Simulation summary

Compound, Space group, Case, Method, Remark, Result, experimental value
β-GaN, -, under biaxial strain of -0.8% in the (001) plane, DFT (r2SCAN), -, density 6.123 g/cm³; mean distance to the nearest neighbour 1.947 Å; shortest distance from Ga to its first shell of neighbours 1.947 Å; longest distance from Ga to its first shell of neighbours 1.947 Å; strain normal to the (001) plane 0.870 %, "unstrained GaN (zincblende, F-43m): density 6.095 g/cm³"
Sc2O2S, "Immm, No. 71", -, OFR2, -, electron effective mass 0.70 electron masses, -
GaAl6P4As3, "R3m, No. 160", -, DFT (r2SCAN), -, transverse speed of sound in a polycrystal 3.921 km/s; elastic Debye temperature 466.4 K, -
HfSi, "Fm-3m, No. 225", -, hybrid DFT (HSE06), doubtful: it includes the strain energy of another functional's geometry, formation energy -0.62 eV per atom, "HfSi (Pnma): formation enthalpy -34 kcal/mol (298 K, listed as formation energy)"
B3GaN4, "P3m1, No. 156", -, hybrid DFT (HSE06), -, calculated band gap 4.45 eV, -
Ca2CdP2, "P3m1, No. 156", -, DFT (PBEsol), -, formation energy -0.89 eV per atom, -
Ta8NiSi3, "P422, No. 89", -, MACE-MPA-0 (machine-learned potential), -, shear modulus (Hill average) 99.76 GPa; Young's modulus (Hill average) 262.5 GPa; elastic constant C11 375.4 GPa; elastic constant C12 195.8 GPa; elastic constant C13 175.8 GPa; elastic constant C33 306.9 GPa, -
GaAlNP, "R3m, No. 160", "+1% equibiaxial strain in (0001), other strain components zero", DFT (r2SCAN), -, mean distance to the nearest neighbour 2.043 Å; shortest distance from Ga to its first shell of neighbours 2.137 Å; longest distance from Ga to its first shell of neighbours 2.332 Å, -
La2AgSn, "Fm-3m, No. 225", -, DFT (PBEsol), -, volume 28.1 Å³ per atom, -
ZnCdC2N4, R-3m, 2 + 2 superlattice, PET-OMat-S (machine-learned potential), -, formation energy -0.02 eV per atom, -
ordered Mg0.375Hg0.125Zn0.5Se, "P3m1, No. 156", -, DFT (r2SCAN), doubtful, mean lattice thermal conductivity at 300 K 3.341 W/(m K); lattice thermal conductivity along the c axis at 300 K 1.001 W/(m K); mean lattice thermal conductivity at 300 K with a single isotope of each element 3.517 W/(m K), -
CdS, "R3m, No. 160", -, PET-OMat-S (machine-learned potential), -, formation energy -0.65 eV per atom, "CdS (hexagonal, P63mc): formation enthalpy -161.9 kJ/mol"
Zn5S2Se3, R3m, -, optB88-vdW, doubtful: it includes the strain energy of another functional's geometry, formation energy -0.79 eV per atom, -
ZnNi4AlP, "P4/mmm, No. 123", -, SevenNet-0 (machine-learned potential), -, formation energy -0.47 eV per atom, -
ordered Pb2SnSTe1.5Se0.5, "C2, No. 5", -, DFT (PBEsol), doubtful: it relaxed to a cell whose proportions differ from the given one's by over 8%, formation energy -0.40 eV per atom, -
YSeF, "Pnma, No. 62", -, MS0, -, calculated band gap 2.96 eV, -
SbInSe2, "Cm, No. 8", -, DFT (PBEsol), doubtful: it relaxed to a cell whose proportions differ from the given one's by over 8%, volume 27.0 Å³ per atom, -
ScCu4Ga, F-43m, -, PET-OMAD-S (machine-learned potential), -, bulk modulus 116 GPa, -
Nb4Mo3Pt, "Pmmm, No. 47", under biaxial strain of +3% in the (001) plane, r²SCAN+SOC, -, "density of states within about 0.2 eV of the Fermi level 0.660 states/eV per atom; energy relative to the unstrained cell 27.52 meV/atom; mean in-plane stress, positive in tension 8.453 GPa", -
Fr2NaAlF6, "Fm-3m, No. 225", -, DFT (PBEsol), doubtful, hole mass (harmonic mean over directions) 2.964 m_e, -
BaO, P63/mmc, started as wurtzite, DFT (r2SCAN), -, density 5.118 g/cm³; mean distance to the nearest neighbour 2.620 Å; lattice constant a 4.539 Å; lattice constant c 5.577 Å; shortest distance from Ba to another atom 2.620 Å, "BaO (rock salt, Fm-3m): density 5.992 g/cm³ (298 K, X-ray density)"
PdSe2F, "C2221, No. 20", -, hybrid DFT (HSE06), -, lowest optical phonon at the zone centre (negative if imaginary) 57.40 cm⁻¹, -
Fr2TlGaCl6, "Fm-3m, No. 225", -, LDA (VWN), -, electron effective mass 0.38 electron masses, -
ordered Mg0.5Cd0.5Te0.5S0.5, "Pm, No. 6", -, hybrid DFT (HSE06), -, calculated band gap 1.92 eV, -
ScAuSe2, "P-3m1, No. 164", -, DFT (PBEsol), -, formation energy -0.92 eV per atom, -
N2Te3O, Cc, -, rev-vdW-DF2, -, calculated band gap 0.00 eV, -
Al2NP, "R3m, No. 160", -, DFT-LDA, -, elastic constant C44 49.38 GPa; Poisson's ratio (Hill average) 0.297; Vickers hardness (empirical estimate) 8.254 GPa; longitudinal speed of sound in a polycrystal 8.225 km/s; transverse speed of sound in a polycrystal 4.419 km/s; elastic Debye temperature 600.0 K, -
ZrIrLiAl, F-43m, -, DFT (PBEsol), -, lowest optical phonon at the zone centre (negative if imaginary) 157.2 cm⁻¹, -
MgCdSeTe, R3m, at 4 GPa, MS0, -, volume 28.3 Å³ per atom, -
ScAg5, "P4/mmm, No. 123", -, HISS, -, density of states within about 0.2 eV of the Fermi level 0.337 states/eV per atom, -
RuRhPt4Al6, "I4/mmm, No. 139", -, hybrid DFT (HSE06), -, volume 14.0 Å³ per atom, -
Li2BiSbS4, P2/m, -, TASK, -, hole mass (harmonic mean over directions) 1.114 m_e, -